Simulation summary

IrCoCuSi in F-43m; r2SCAN+rVV10+SOC; electronic density of states near the Fermi level (within about 0.4 eV) 0.568 states/eV per atom
1T-platinum(IV) selenide in P-3m1, No. 164, Sn$_{Se}$ defect, 1 in 18; r2SCAN+D3(BJ); electronic density of states near the Fermi level (within about 0.4 eV) 0.171 states/eV per atom
Nb$_{3}$C$_{2}$ in R-3c, No. 167, V$_{Nb}^{0}$ defect, 40-atom cell; DFT-PBEsol; electronic density of states near the Fermi level (within about 0.4 eV) 0.424 states/eV per atom
ZnPtIrMg in F-43m, No. 216, Ag$_{Pt}$ defect, 1 in 8; DFT-PBEsol; electronic density of states near the Fermi level (within about 0.4 eV) 0.281 states/eV per atom
rock-salt cadmium(II) selenide; DFT-r2SCAN; electronic density of states near the Fermi level (within about 0.4 eV) 0.275 states/eV per atom
Cu$_{3}$Pt$_{5}$ in R-3m, No. 166; DFT-PBEsol; electronic density of states near the Fermi level (within about 0.4 eV) 0.765 states/eV per atom
Pt$_{4}$LaCa in F-43m, No. 216; MS1; electronic density of states near the Fermi level (within about 0.4 eV) 0.579 states/eV per atom
NbTiBa$_{2}$O$_{6}$ in Fm-3m, No. 225, Ti$_{i}^{0}$ defect, 40-atom cell; DFT-r2SCAN; electronic density of states near the Fermi level (within about 0.4 eV) 0.238 states/eV per atom
AgC2S2O6F6 in P-1; HSE06+D3(BJ); electronic density of states near the Fermi level (within about 0.4 eV) 0.097 states/eV per atom
Zr$_{3}$HfSe$_{4}$Te$_{4}$ in Cm, No. 8; HSE06+D3(BJ); electronic density of states near the Fermi level (within about 0.4 eV) 0.130 states/eV per atom
AlAg$_{2}$Te$_{3}$ in Cc, No. 9; DFT-HSE06; electronic density of states near the Fermi level (within about 0.4 eV) 0.403 states/eV per atom
SnTi$_{2}$ in P6$_{3}$/mmc, No. 194, Pd$_{Sn}$ defect, 8.33% Pd; DFT-r2SCAN; electronic density of states near the Fermi level (within about 0.4 eV) 0.905 states/eV per atom
Au$_{2}$Nb$_{3}$ in I4/mmm, No. 139, Cu$_{Au}$ defect, 1 in 10; DFT-HSE06; electronic density of states near the Fermi level (within about 0.4 eV) 0.489 states/eV per atom
Mg5ZnGa2 in P63/mmc, Cu substituting for Zn, 1 in 6; DFT-PBEsol; electronic density of states near the Fermi level (within about 0.4 eV) 0.282 states/eV per atom
SCOC in I4/mmm, No. 139, I$_{Cl}$ defect, 1 in 10; DFT-r2SCAN; electronic density of states near the Fermi level (within about 0.4 eV) 0.125 states/eV per atom
LiBa5Nb4O15 in R-3m; TASK; electronic density of states near the Fermi level (within about 0.4 eV) 0.152 states/eV per atom